compound  space group  system  theory  remark  solute-vacancy binding energy (positive if they attract) [eV]
MoSi2  I4/mmm  Ir migration by the vacancy mechanism, starting from Ir on Si's site and a vacancy of Si, whose lowest pair has Ir moved to Mo's site  PBEsol on r2SCAN geometries  not checked against measurements; may not be converged with the cell's size; the host rearranges differently round the pair and the lone vacancy  1.17
rhodium aluminide  Pm$\bar{3}$m, no. 221  vacancy-mediated migration of iron, substitutional on the Al site, paired with V_Al  RPBE on r2SCAN geometries  not checked against measurements  -0.06
tantalum carbide  Fm$\bar{3}$m, no. 225  vacancy-mediated migration of beryllium, substitutional on the C site, paired with V_C  PBEsol on r2SCAN geometries  not checked against measurements  0.02
IrAl  Pm$\bar{3}$m, no. 221  vacancy-mediated migration of bismuth, substitutional on the Ir site, paired with V_Ir  PBEsol on r2SCAN geometries  not checked against measurements; may not be converged with the cell's size  0.37
zirconium carbide  Fm$\bar{3}$m, no. 225  vacancy-mediated migration of nickel, substitutional on the C site, paired with V_C  optB86b-vdW on r2SCAN geometries  not checked against measurements  0.16
zirconium diboride  P6/mmm, no. 191  vacancy-mediated migration of silver, substitutional on the Zr site, paired with V_Zr  optB86b-vdW on r2SCAN geometries  not checked against measurements; may not be converged with the cell's size  0.05
molybdenum phosphide  P$\bar{6}$m2, no. 187  vacancy-mediated migration of vanadium, substitutional on the Mo site, paired with V_Mo  optB86b-vdW on r2SCAN geometries  not checked against measurements  0.00
zirconium disilicide  Cmcm, no. 63  vacancy-mediated migration of gold, Si-site substitution with a V_Si partner, c < a < b setting  PBEsol on r2SCAN geometries  not checked against measurements  -0.21